Sr5SSe4 (I4/mmm), neutral Sr vacancy (next to 4 S and 2 Se), 30-atom cell | r²SCAN | mean outward shift of the defect site's first shell of neighbours: 0.068 Å | largest shift of a host atom: 0.167 Å
Mg2Cu (Fddd), neutral Mg vacancy (site 1 of 2), 36-atom cell | r²SCAN | mean outward shift of the defect site's first shell of neighbours: -0.026 Å | largest shift of a host atom: 0.230 Å
hexagonal SrRh6SbAs3 (P-6m2, No. 187), neutral Rh vacancy (V_{Rh}) (11-fold site), supercell of 33 atoms | r²SCAN | mean outward shift of the defect site's first shell of neighbours: -0.026 Å | largest shift of a host atom: 0.257 Å
orthorhombic CdHgZn2Te4 (Pmm2, No. 25), neutral Zn-on-Cd antisite (Zn_{Cd}), supercell of 32 atoms | r²SCAN | mean outward shift of the defect site's first shell of neighbours: -0.144 Å | largest shift of a host atom: 0.145 Å
trigonal ordered Si0.5Ge0.3125Sn0.1875 (P3m1, No. 156), neutral Si-on-Ge antisite (Si_{Ge}) (site 5 of 5), supercell of 64 atoms | r²SCAN | mean outward shift of the defect site's first shell of neighbours: -0.037 Å | largest shift of a host atom: 0.044 Å
rhombohedral TiTa2NbC4 (R3m, No. 160), neutral Nb-on-Ta antisite (Nb_{Ta}) (site 1 of 2), supercell of 32 atoms | r²SCAN | mean outward shift of the defect site's first shell of neighbours: 0.011 Å | largest shift of a host atom: 0.012 Å
beta-CaB2H8 (P42/m, No. 84), neutral Ca vacancy (V_{Ca}), supercell of 44 atoms | GGA-PBEsol | mean outward shift of the defect site's first shell of neighbours: -0.056 Å | largest shift of a host atom: 0.871 Å
tetragonal LaVNiP2 (I-4m2, No. 119), neutral P vacancy (Vac_{P}), supercell of 25 atoms | GGA-PBEsol | mean outward shift of the defect site's first shell of neighbours: -0.103 Å | largest shift of a host atom: 0.336 Å
tetragonal Ti2TaSn (P42/mmc, No. 131), neutral Ti-on-Ta antisite (Ti_{Ta}), supercell of 32 atoms | r²SCAN | mean outward shift of the defect site's first shell of neighbours: 0.010 Å | largest shift of a host atom: 0.041 Å
tetragonal Ti2Pt9Zn (P4/mmm, No. 123), neutral Pt vacancy (V_{Pt}) (site 2 of 4), supercell of 24 atoms | r²SCAN | mean outward shift of the defect site's first shell of neighbours: -0.033 Å | largest shift of a host atom: 0.057 Å
tetragonal PtCu (I41/amd, No. 141), neutral Cu vacancy (V_{Cu}), supercell of 32 atoms | r²SCAN | mean outward shift of the defect site's first shell of neighbours: -0.025 Å | largest shift of a host atom: 0.048 Å
orthorhombic MgCdZn2O4 (Pmm2, No. 25), neutral Zn vacancy (V_{Zn}), supercell of 32 atoms | r²SCAN | mean outward shift of the defect site's first shell of neighbours: 0.282 Å | largest shift of a host atom: 0.334 Å
Ta3In (Pm-3n), neutral Ta vacancy, 32-atom cell | r²SCAN | mean outward shift of the defect site's first shell of neighbours: 0.019 Å | largest shift of a host atom: 0.114 Å
weberite Na2NiCrF7, neutral F vacancy (V_{F}) (next to 1 Cr and 1 Ni), supercell of 44 atoms | r²SCAN (remark: not the ground state) | mean outward shift of the defect site's first shell of neighbours: -0.259 Å | largest shift of a host atom: 0.441 Å
hexagonal Mg3Y3CuSi2 (P-62m, No. 189), neutral Mg-on-Si antisite (Mg_{Si}), supercell of 27 atoms | r²SCAN | mean outward shift of the defect site's first shell of neighbours: 0.080 Å | largest shift of a host atom: 0.096 Å
Mg5Pd (P4/mmm), neutral Mg-on-Pd antisite, 24-atom cell | r²SCAN | mean outward shift of the defect site's first shell of neighbours: 0.133 Å | largest shift of a host atom: 0.133 Å